formula & space group & system & measured & theory & remark & result \\
\hline
double perovskite MgBa2TeO6 & - & - & - & HSE06 & - & ΔEf -2.33 eV atom⁻¹ \\
HgMgSeS & P3m1 & - & - & AMSET without the carriers' screening of phonons (r2SCAN's bands fitted to HSE06's, with spin-orbit coupling) & - & AMSET-calculated hole mobility μh at 900 K 5 cm²/(V s); AMSET-calculated p-type power factor maximized over carrier concentration at 900 K 7.8 μW/(cm K²); Seebeck coefficient calculated with AMSET at 900 K and a hole concentration of 10¹⁹ cm⁻³ 450 μV/K; peak p-type ZT at 900 K with an assumed lattice thermal conductivity 0.40; AMSET hole mobility along the second-best axis at 900 K 7 cm²/(V s); inverse hole lifetime due to polar phonons in the impurity-free crystal at 900 K 411.9 per ps \\
half-Heusler NiTiSb & - & - & - & Meep, on r2SCAN+rVV10 & - & dense-line contrast of the mask 93.8 %; mask's best-focus shift between two pitches 7.1 nm \\
CdSb-type ZnAs & - & - & - & r2SCAN & - & density ρ 6.00 g/cm^3; formation energy ΔEcp relative to the most competing phases 23 meV atom⁻¹; cohesive energy of the solid 2.37 eV atom⁻¹ \\
Li2GeO3 & C2/c & - & - & r2SCAN & - & ΔEf -2.13 eV atom⁻¹ \\
alpha-MoMnO4 & - & temperature: 300 & - & Boltzmann equation in PET-OMat, on a structure that the potential relaxed and DFT didn't & without scattering by spins & κL along b at 300 K (BTE, MLIP) 1.26 W/(m·K); lattice thermal conductivity along the c axis at 300 K (BTE, MLIP) 1.35 W/(m·K) \\
In6S7 & P2_1/m & (1 0 3) face & - & r2SCAN & - & γ_surf 0.38 J/m2 \\
Ca3Ir4Ge4 & I-43m & - & - & r2SCAN & - & bulk elastic modulus 133 GPa \\
Al2Co3Si3O12 & Ia-3d & - & - & r2SCAN+U & - & net spin moment 0.00 Bohr magnetons per atom \\
MgInGaO4 & P4122 & - & - & r2SCAN & - & ΔEf -2.25 eV atom⁻¹ \\
IrLa4Se3 & Cmmm & - & - & r2SCAN & - & plasma frequency anisotropy ωp,mid/ωp,max along the principal axes 0.93; solar absorption efficiency of a flat surface 63 %; luminous transmittance in daylight (10 nm film) 61 %; negative of the ratio of the real to the imaginary part of the permittivity at 633 nm 0.00; R(633 nm) 21 %; reflectance difference between polarizations at 633 nm 3 points \\
CuAs3 & Pmmn & - & - & r2SCAN & - & V/N 21.6 A^3/atom \\
InTm3O & Pm-3m & - & - & r2SCAN & - & r2SCAN resistivity of a square wire of width 8 nm at 300 K, including any spin-orbit correction 45.5 μΩ cm; Drude relaxation time at 300 K (r2SCAN, with any spin-orbit correction) 8.5 fs; electrical resistivity due to phonon scattering at 77 K in the Ziman approximation, using r2SCAN with any correction for spin-orbit interaction 5.26 μΩ cm; Drude plasma frequency from r2SCAN, SOC-corrected where applicable 4.26 eV; phonon-limited (1/ρ)(dρ/dT) at T = 300 K 0.372 % per K; resistivity anisotropy ρ_max/ρ_min (r2SCAN, with any spin-orbit correction) 1.00 \\
PbGeB2O6 & R-3 & (10-17) face & - & r2SCAN & - & γ_surf 0.59 J/m2 \\
Y2Se & R-3m & (10-11) face & - & r2SCAN & - & work function φ 2.79 eV \\
ScKGe2O6 & C2/c & - & - & G0W0@r2SCAN (with r2SCAN's spin-orbit coupling added) & - & calculated min. direct gap (G0W0, incl. SOC) 6.65 eV; calculated difference between the direct and fundamental band gaps (G0W0+SOC) 0.06 eV \\
ReNi2 & Immm & - & - & r2SCAN & - & density ρ 14.28 g/cm^3; formation energy ΔEcp relative to the most competing phases 61 meV atom⁻¹; cohesive energy of the solid 5.61 eV atom⁻¹; Fermi-level density of states 0.42 per eV per atom \\
Sc3SnSb2 & Cmcm & - & - & r2SCAN & - & G 37 GPa; E-modulus 95 GPa \\
Ca3UN4 & I4/mmm & gap: own, wavelength: 532, pitch: 239, height: 266 & - & Meep, on r2SCAN with the gap of HSE06 & - & flat-lens zone efficiency η under 532 nm illumination 70.4 % \\
YHfN2 & R-3m & - & - & the bands' velocities (r2SCAN, with PBEsol's spin-orbit correction) & - & Drude plasma frequency from r2SCAN, SOC-corrected where applicable 6.40 eV \\
CuIn3Sb2Te2 & P-4m2 & - & - & HSEsol & - & calculated VBM–CBM gap 0.56 eV \\
Ti3ON & R3c & - & - & r2SCAN, intrinsic part, bands filled at 300 K & - & r²SCAN intrinsic SHC for a spin current polarized along its flow direction 37 ħ/e S/cm; intrinsic spin Hall conductivity calculated with r²SCAN -66 ħ/e S/cm \\
Ba4GeAs4 & P-43n & - & density 5.04 g/cm³ (single crystal, measured density) & r2SCAN+rVV10 & - & density ρ 5.09 g/cm^3; formation energy ΔEcp relative to the most competing phases -13 meV atom⁻¹; cohesive energy of the solid 4.01 eV atom⁻¹ \\
Al2Ba3Ge3 & Cmcm & - & - & r2SCAN & - & net spin moment 0.00 Bohr magnetons per atom \\